Calculated properties

tetragonal Fe₆GaTl (P4/mmm), (001) plane strained biaxially by +1.5%
functional: HSE06
calculated E_gap: 0.00 eV